First-principles data

* W2Mo2Se3Te5 [Cm], at 8 GPa: vdW-DF2 theoretical E<sub>g</sub> (direct) 0.959 eV
* LaBrClI [P-1]: DD-PBE0 theoretical E<sub>g</sub> (direct) 4.497 eV
* CaAl2SiO6 [Cc]: HSEsol theoretical E<sub>g</sub> (direct) 6.611 eV
* Al<sub>4</sub>PAsSb<sub>2</sub> [I-42m]: HSE06 theoretical E<sub>g</sub> (direct) 1.639 eV